Within r2SCAN+U, Ba3ZnW2O9 (C2, #5) is found to have a mean Bader charge (Ba) of 1.59 e, a mean Bader charge (Zn) of 1.41 e, a mean Bader charge (W) of 2.80 e and a mean Bader charge (O) of -1.31 e.
Y2RuB10 (Pbam, #55) was studied in r2SCAN, where its resistivity times mean free path along worst axis equals 54.6 ×10⁻¹⁶ Ω m².
MgIr2Ga2 (P4/mbm) was studied in r2SCAN (remark: metallic, and in good metals electrons carry most of the heat), where its bulk over shear modulus equals 2.89, its longitudinal sound speed equals 4.69 km/s, its transverse sound speed equals 2.28 km/s, its mean sound speed equals 2.57 km/s, its Debye temperature equals 308 K and its minimum lattice thermal conductivity equals 0.84 W/(m K).
Nb2Fe5SiB2 (P4/mbm, #127) was studied in r2SCAN, where its permittivity at 633 nm (ε1) equals 19 and its permittivity at 633 nm (ε2) equals 27.
The 121Sb Mössbauer spectrum of CdSb2F12 (P-1) was studied in r2SCAN+rVV10, where its isomer shift against InSb (Sb) equals 9.81 mm/s, its quadrupole coupling (Sb) equals -1.91 mm/s, its field gradient Vzz (Sb) equals 4.36 ×10²¹ V/m² and its field gradient's asymmetry (Sb) equals 0.22.
Within r2SCAN, Dy2OsB6 (Pbam, #55) is found to have a bulk modulus of 220 GPa.
Within r2SCAN+rVV10, C6H20N2O9Pt (P-1, #2) is found to have a formation energy of -0.65 eV per atom.
TaSn (P2_13, #198) was studied in r2SCAN, where its nearest neighbours (Ta–Sn) equals 2.75 Å.
BaPdGaSn (R3m, #160) was studied in r2SCAN, where its unscreened plasma energy of free electrons equals 4.17 eV, its least unscreened plasma energy over polarisations equals 2.93 eV, its lowest plasmon equals 10.99 eV, its plasmonic quality −ε1/ε2 at 633 nm equals 0.15, its sunlight absorbed by an opaque piece equals 48 % and its daylight through a 10 nm film equals 44 %.
Within r2SCAN, BaPt3Ge3 (Pm-3n) is found to have an absorption of a small sphere in water (400 to 700 nm) of 30 μm²/μm³ and an absorption of a small sphere in water (700 to 1350 nm) of 4.4 μm²/μm³.
Within r2SCAN, Sc5Sn3Se (P6_3/mcm, #193) is found to have a mean Bader basin volume (Sc) of 12.7 Å³, a mean Bader basin volume (Sn) of 37.7 Å³ and a mean Bader basin volume (Se) of 24.9 Å³.
Rb3Sr(BO3)2 (P-3m1, #164) was studied in r2SCAN, where its electrons per atom (filled shells, Rb 4p) equals 6.0, its band centre from the Fermi level (filled shells, Rb 4p) equals -9.89 eV, its electrons per atom (filled shells, B 2p) equals 1.1, its band centre from the Fermi level (filled shells, B 2p) equals -3.95 eV, its electrons per atom (filled shells, O 2p) equals 5.0 and its band centre from the Fermi level (filled shells, O 2p) equals -2.43 eV.